Task: estimate the r2SCAN+rVV10 result for Gd-doped zinc-blende AlN (41.7% of cations replaced) (stress-free, one quasi-random Al28Gd20N48 cell).
Answer: mean q_B(Al) 2.47 e, mean q_B(Gd) 1.84 e and mean q_B(N) -2.21 e

Q: What does r2SCAN+rVV10 give for Mg/Si co-doped rocksalt AlN with 8.33% Mg and 8.33% Si on the cation sites (stress-free, one quasi-random Al40Mg4Si4N48 cell)?
A: The mean q_B(Al) is 2.54 e, the mean q_B(Si) is 3.15 e, the mean q_B(Mg) is 1.71 e and the mean q_B(N) is -2.52 e.

Q: What does r2SCAN+rVV10 give for orthorhombic antipolar Hf₀.₅Zr₀.₅O₂ (space group No. 61, Pbca) containing aluminum on 6.25% of its cation sites and charge-balancing oxygen vacancies on 1.56% of its O sites (clamped to the polar phase's (001) plane at +2% biaxial strain, in its own lowest orientation, one quasi-random Hf15Zr15Al2O63 cell)?
A: The mean q_B(Al) is 2.59 e, the mean q_B(Hf) is 2.73 e, the mean q_B(Zr) is 2.68 e and the mean q_B(O) is -1.37 e.

Task: estimate the r2SCAN+rVV10 result for In-doped zinc-blende Al₀.₈₃Sc₀.₁₇N (16.7% of cations replaced) (stress-free, one quasi-random Al32Sc8In8N48 cell).
Answer: mean q_B(Al) 2.49 e, mean q_B(Sc) 1.87 e, mean q_B(In) 1.50 e and mean q_B(N) -2.22 e

Task: estimate the r2SCAN+rVV10 result for indium-doped wurtzite AlN (33.3% of cation sites) ((0001) film at -1% biaxial strain, one quasi-random Al32In16N48 cell).
Answer: mean q_B(Al) 2.50 e, mean q_B(In) 1.55 e and mean q_B(N) -2.18 e

Task: estimate the r2SCAN+rVV10 result for wurtzite-type AlN with lithium substituted on 12.5% and phosphorus on 12.5% of the cation sites (stress-free, one quasi-random Al36Li6P6N48 cell).
Answer: mean q_B(Al) 2.50 e, mean q_B(P) 3.47 e, mean q_B(Li) 0.87 e and mean q_B(N) -2.42 e

Q: What does r2SCAN+rVV10 give for wz-AlN with Si and compensating vacancies on 6.25% and 2.08% of the cation lattice sites, respectively ((0001) film at +1% biaxial strain, one quasi-random Al44Si3N48 cell)?
A: The mean q_B(Al) is 2.50 e, the mean q_B(Si) is 3.15 e and the mean q_B(N) is -2.49 e.

Q: What does r2SCAN+rVV10 give for monoclinic (P21/c) ZrO₂ where Al and Ge occupy 6.25% and 3.12% of the cation sites and compensating vacancies occupy 1.56% of the O sites (stress-free, one quasi-random Zr29Al2GeO63 cell)?
A: The mean q_B(Al) is 2.59 e, the mean q_B(Zr) is 2.68 e, the mean q_B(Ge) is 2.54 e and the mean q_B(O) is -1.36 e.

Q: What does r2SCAN+rVV10 give for zinc blende Al0.75Sc0.25N with Ca on 2.08% of the cation sites and Zr on 2.08% of the cation sites (stress-free, one quasi-random Al34Sc12ZrCaN48 cell)?
A: The mean q_B(Al) is 2.48 e, the mean q_B(Sc) is 1.86 e, the mean q_B(Ca) is 1.41 e, the mean q_B(Zr) is 2.27 e and the mean q_B(N) is -2.30 e.

Q: What does r2SCAN+rVV10 give for AlN in the flat-layer P6_3/mmc-type hexagonal structure (planarity imposed), with Mg on 12.5% and Ti on 12.5% of cation sites (stress-free, one quasi-random Al36Mg6Ti6N48 cell)?
A: The mean q_B(Al) is 2.52 e, the mean q_B(Ti) is 2.06 e, the mean q_B(Mg) is 1.71 e and the mean q_B(N) is -2.36 e.

Task: estimate the r2SCAN+rVV10 result for wurtzite AlN with Y on 25% of the cation sites, with the dopants filling whole columns along c (stress-free, Al36Y12N48 cell).
Answer: mean q_B(Al) 2.48 e, mean q_B(Y) 1.98 e and mean q_B(N) -2.36 e

Task: estimate the r2SCAN+rVV10 result for rock salt AlN with Zn on 6.25% of the cation sites and compensating vacancies on 2.08% of the N sites (stress-free, one quasi-random Al45Zn3N47 cell).
Answer: mean q_B(Al) 2.54 e, mean q_B(Zn) 1.14 e and mean q_B(N) -2.50 e